First-principles data

- CrPSeS3 (C2/m): HSE06 computed least direct gap 2.16 eV
- Rb2U2ZrSe6 (C2/m): r2SCAN+rVV10 states at the Fermi level per eV per atom of its element (U 6d) 0.053, states at the Fermi level per eV per atom of its element (U 5f) 0.34, states at the Fermi level per eV per atom of its element (Zr 4d) 0.11, states at the Fermi level per eV per atom of its element (Se 4p) 0.023